First-principles data

NaAgClBr [R3m, no. 160], under biaxial strain of -1.5% in the (0001) plane
functional: DFT-PBEsol
lowest optical phonon at the zone centre (negative if imaginary): 75.71 cm⁻¹
mean electronic relative permittivity: 3.884